The point defect Bi_Te (next to 3 Cd and 1 Mg) in rhombohedral MgCd₃HgTe₅ (space group R3m) (1 out of 20) was studied in r2SCAN+D3(BJ)-ATM (remark: doubtful: the moment doesn't fit the electron count, so bands are partly filled on this k-mesh), where its total spin moment m_s of the cell equals 0.774 Bohr magnetons and its maximum site-projected spin moment equals 0.231 Bohr magnetons.
Within HSEsol, the point defect Ga_In⁰ (site 2 of 3) in monoclinic In₃Ga₂As₄Sb (space group Cm) (periodic cell with 30 atoms) is found to have a calculated maximum bandgap in the neighbourhood of the Fermi energy of 0.350 eV and a calculated gap between the highest occupied and lowest unoccupied levels of 0.350 eV.
Within DFT-PBEsol, Cd substituting for Ga in MoMnGaC (space group P-3m1) (1 in 8) is found to have an a-axis lattice constant of 2.959 angstrom, a length of lattice vector c of 12.77 angstrom, an average nearest-neighbor distance at the 12-coordinate dopant site of 2.865 angstrom and a relative change in mean atomic volume of 1.516 %.
Within DFT-HSE06, the point defect Hf_Zr (next to 5 Rh and 3 Ru) in trigonal Zr₃RuRh₂ (space group P-3m1) (1 out of 18) is found to have a substitution energy of -0.18 eV.